Simulation summary

α-Al2O3 (R-3c), Ga on Al's site next to Hf on Al's site, charge 0, spin 1/2, about C3 symmetry, nucleus: O with 3 Al at 1.85 to 2.00 Å and 1 Ga at 1.87 Å, 1.87 Å from the atom with the most spin, mean of 3 alike; r2SCAN on HSE06 geometries (remark: this charge is never the stable one); ¹⁷O quadrupole coupling constant 2.53 MHz; integrated spin magnetization in the atom's Voronoi volume 0.028 electrons
an N vacancy near the interface of Si3N4 on GaN(1-100), 2.5 Å into the amorphous Si3N4 from interface 2, at a site bonded to 3 Si; TASK (remark: one site in one model; shallow levels aren't counted); preferred charge state in the p-type limit (Fermi level at the GaN VBM) 3 e; thermodynamically stable charge state at EF = E_CBM in GaN 0.00 e
GaF3(01-12) slab at its fivefold-coordinated site, reaction Ga(OH)2* + F* → Ga vacancy + GaF(OH)2(g) at a top Ga atom (originally bonded to 5 F), 2.01 nm² cell; rev-vdW-DF2//r2SCAN+rVV10 (remark: not checked against measurements); desorption energy of the volatile etch product 4.47 eV
anatase TiO2, H–Al defect pair (H(i)–Al(Ti)), charge +1, spin 1/2, about Cs symmetry; HSE (remark: a lower, rearranged state exists); integrated spin density summed over all Al sites -0.01 electrons; integrated spin density summed over all H sites 0.00 electrons; integrated spin density summed over all O sites 1.05 electrons; integrated spin density summed over all Ti sites -0.04 electrons
a-InGaZnO (In:Ga:Zn = 5:1:3), O atom (bonded to 2 In and 2 Zn; 2.80 Å from the defect) at interstitial H (charge -1; as a hydroxyl; nearest metals In at 2.5 Å, In at 2.5 Å, Zn at 2.5 Å, In at 2.6 Å and In at 2.7 Å); LAK on r2SCAN geometries (remark: such values missed their lab check; a learned potential made the glass; it may ionize in a larger cell; metals trap two of the electrons, and in HSE06 such forms are almost never as stable as charge +1; includes a lasting rearrangement of the glass); ¹⁷O QCC (C_Q) 2.77 MHz
m-ZrO2, O–Hf defect pair (O(i)–Hf(Zr)), charge +1, spin 1/2, about C1 symmetry, nucleus: Zr with 8 O at 2.10 to 2.30 Å, 2.19 Å from the atom with the most spin; r2SCAN on HSE06 geometries (remark: this charge is never the stable one); integrated spin magnetization in the atom's Voronoi volume -0.013 electrons
wurtzite AlN (P63mc), S on N's site next to a vacancy of Al, charge +1, spin 3/2, about Cs symmetry, nucleus: Al with 4 N at 1.88 to 1.89 Å, 1.88 Å from the atom with the most spin, mean of 2 alike, the lower in isotropic coupling's size of 2 such; HSE (remark: the ground state is unsure; the isotropic part lacks core polarization); smallest-magnitude principal value of the ²⁷Al hyperfine tensor -8.79 MHz; intermediate-magnitude principal value of the ²⁷Al hyperfine tensor -9.53 MHz; ²⁷Al principal hyperfine constant Aii (largest in magnitude) -9.90 MHz
(0001)-oriented β-Si3N4 with 6.0 NH2 and 6.0 NH surface species per nm², band of the antisymmetric C-H stretch of CH2 bonded to C and N (mixed with the C-H stretch of CH3 bonded to N; one mode per cell) at the reacting site before the step N-Hf(NH2)(NEtMe)2* + NH3 → N-Hf(NH2)2(NEtMe)* + HNEtMe (earlier: Hf(NEtMe)4 binds at N-H and loses NEtMe as HNEtMe, then NH3 replaces the grafted group's NEtMe with NH2, releasing HNEtMe), 1.5 nm² cell; rev-vdW-DF2; average length of the stretching bonds 1.116 Å
ZnS:Mg (16.7 cat%), layered hexagonal structure with the layers fixed flat, stress-free, one quasi-random Zn40Mg8S48 cell; HSE06 on r2SCAN+rVV10 geometries (remark: not checked against measurements); valence band edge relative to the wurtzite VBM, with levels aligned at the anions 0.23 eV; ΔCBM vs. wurtzite, anion alignment -0.71 eV
acetylacetone (enol) adsorbed on Si(100)-(2×1), with one Br on each dimer atom, coverage 0.85 per nm², intact; HSE06-D3//r2SCAN+rVV10 (remark: not checked against measurements); ΔE_ads (negative means binding) -0.49 eV
a-InGaO (In:Ga = 1:5), O atom (neighbours Ga at 1.81 Å (which has 4 O), Ga at 2.01 Å (6 O), In at 2.22 Å (3 O); 3.68 Å from the defect) at an O vacancy holding one H (charge -1; as H on metal; the missing O was bonded to 1 In and 2 Ga; nearest metals Ga at 1.6 Å, Ga at 2.0 Å, In at 2.2 Å, Ga at 3.3 Å and Ga at 3.3 Å); HSE06 on r2SCAN geometries (remark: such values missed their lab check; a learned potential made the glass; metals trap two of the electrons, and in HSE06 such forms are almost never as stable as charge +1; the sign means little, as η is near 1); ¹⁷O QCC (C_Q) -5.16 MHz; EFG asymmetry parameter η 0.93
wurtzite Al0.67Sc0.33N(0001) capacitor with short-circuited W(110) electrodes, 8 cation planes thick, ordered alloy with zigzag chains of the rarer cation, bcc W strained to fit the film, abrupt single-domain model, with 2/3 N added for each outermost cation at its top interface, polarized toward the top interface, at the interface that the polarization points away from; r2SCAN+rVV10 (remark: not checked against measurements); interlayer spacing between the last cation layer of the film and the first electrode layer 2.58 Å; first-layer buckling of the electrode 0.27 Å; Bader charge per unit area of the electrode half nearer the interface 3.41 e/nm²; mean Bader charge on the outermost nitrogen atoms of the film -2.00 e; greatest out-of-plane protrusion of the film's N atoms past its interfacial cation layer 0.92 Å